Task: estimate the r²SCAN result for Na3NbSe4 (I-43m) (remark: without LO-TO splitting).
Answer: highest zone-center phonon 301 cm⁻¹

Task: estimate the GGA-PBEsol result for a 2D form of InS (indium(II) sulfide).
Answer: mean in-plane Young's modulus of the sheet 56.57 N/m

Task: estimate the r²SCAN result for B4FeNi3 (Pm) (shear strain of +5.4% between the [010] and [001] directions).
Answer: density of states at the Fermi level 0.351 states/eV per atom, spin polarisation near the Fermi level -20.40 % and largest spin moment on one atom 1.639 μB

Task: estimate the GGA-PBEsol result for ordered FeGe0.5Si0.5 (P-6m2) (+2% isotropic strain within the (0001) plane).
Answer: strain normal to the (0001) plane -1.268 %

Task: estimate the GGA-PBEsol result for Ag3Au2In5Sn2 (Cm) (+2% equibiaxial strain in (001), other strain components zero).
Answer: density of states within about 0.4 eV of the Fermi level 0.377 states/eV per atom

Q: What does r²SCAN give for K2O7Sb2V2 (P-3m1)?
A: The calculated gap between filled and empty bands at the mesh's k-points, which can be wider than the band gap (0 if under 0.1 eV) is 1.13 eV.

Q: What does HSEsol give for a 2D form of Sb4Te9Y2 (at the lattice parameters of Bi2Sb4Te9)?
A: The calculated band gap is 1.41 eV.

Task: estimate the r²SCAN result for InBi (indium monobismuthide) (Pmmn).
Answer: density of states at the Fermi level 0.407 states/eV per atom and mean Fermi velocity 11.47 10⁵ m/s

Task: estimate the GW (G0W0 from PBEsol) result for YTaO4 (yttrium orthotantalate) (P-4m2).
Answer: calculated band gap 3.81 eV
Experiment gives YTaO4 (phase not stated) an optical gap of 5.0 eV (luminescence excitation spectrum).

Task: estimate the DFT-LDA result for CdSe6Sn5 (Cmm2) (uniaxial [010] strain of -0.5%).
Answer: calculated band gap 0.00 eV

Q: What does HSE give for GaO6Sc3 (R3) (+0.5% isotropic strain within the (0001) plane)?
A: The calculated band gap is 6.07 eV.

Q: What does r²SCAN give for Co (Fd-3m)?
A: The density of states within about 0.2 eV of the Fermi level is 0.749 states/eV per atom, the spin polarisation near the Fermi level is -68.30 % and the largest spin moment on one atom is 1.959 μB.
As measured, Co (phase not stated) has an ordered moment of 1.71 μB (for Co, spin moment, 3d plus 4s, neutron diffraction).

Task: estimate the GGA-PBE result for ordered Sn0.5Si0.5O2 (C2221).
Answer: formation energy -2.05 eV per atom

Task: estimate the GGA-PBE result for BiSe2 (bismuth diselenide) (P63/mmc).
Answer: density of states within about 0.2 eV of the Fermi level 0.775 states/eV per atom

Q: What does SevenNet-l3i5 (machine-learned potential) give for ordered Rb0.5K0.5CaF3 (Fm-3m)?
A: The lowest optical phonon at the zone centre (negative if imaginary) is -76.10 cm⁻¹.

Q: What does GGA-PBE give for CHfN4Zr4 (R3m) (-1.5% isotropic strain within the (0001) plane)?
A: The volume is 12.0 Å³ per atom.